1. dissociation of adsorbed CH3CH2I into CH3CHI* and H* on Ru(0001) carrying 0.6 p-cymene per nm², 1.59 nm² cell, cymene: p-cymene: harmonic transition-state theory on RPBE//rev-vdW-DF2 (remark: any barrier to entering the layer is left out; only an estimate, as no saddle converged; further bonds break past the saddle) log10 of the reaction probability per collision from the gas (300 °C, if the layer doesn't block it) -14.8
2. conversion of adsorbed Rh(acac)(CO)2 into Rh(CH3C(O)CHC(CH2)O)(CO)2* and H* on Rh(111) pre-covered with 6.4 CH3 species nm⁻², 1.57 nm² cell, acac: acetylacetonate: harmonic transition-state theory on optB88-vdW//rev-vdW-DF2 (remark: the same calculation in rev-vdW-DF2 missed its lab check on clean surfaces' barriers; the barrier may be too high, as the path starts above the reactants' lowest state; any barrier to entering the layer is left out; may be too fast, as any rise to the separated fragments isn't counted) log10 of the reaction probability per collision from the gas (300 °C, if the layer doesn't block it) 0.0
3. decomposition of surface-bound HCOOH to surface-bound CHOH and O on Mo(110) with 5.3 coadsorbed I atoms per nm², lateral cell area: 1.12 nm²: harmonic transition-state theory on optB88-vdW//rev-vdW-DF2 (remark: the same calculation in rev-vdW-DF2 missed its lab check on clean surfaces' barriers; any barrier to entering the layer is left out) log10 of the reaction probability per collision from the gas (300 °C, if the layer doesn't block it) 0.0
4. the reaction (CH3)3CNH2* → CH3C(CH2)(CH3)NH2* + H* on Ir(111) precovered with 6.8 Cl per nm², 1.03 nm² cell: harmonic transition-state theory on r2SCAN+rVV10//rev-vdW-DF2 (remark: the same calculation in rev-vdW-DF2 missed its lab check on clean surfaces' barriers; any barrier to entering the layer is left out; may be too fast, as any rise to the separated fragments isn't counted) log10 of the reaction probability per collision from the gas (300 °C, if the layer doesn't block it) 0.0